Computed values

1. rutile GeO<sub>2</sub> in P4<sub>2</sub>/mnm, substitutional Os impurity at the Ge site, charge 0, spin 1, about D2h symmetry, nucleus: Os with 6 O at 1.95 to 1.97 Å, part of the defect and with the most spin: PBEsol on HSE06 geometries (remark: transition-metal guests' couplings missed their lab check; the orbital term is left out, and may be large; the isotropic part lacks core polarization) ¹⁸⁹Os hyperfine anisotropy (A<sub>∥</sub> − A<sub>iso</sub>)/2 41.4 MHz